Calculated properties

In₆P₃AsSb₂ in P3m1, #156; PET-MAD-S 1.6 (machine-learned potential); bulk modulus: 55 GPa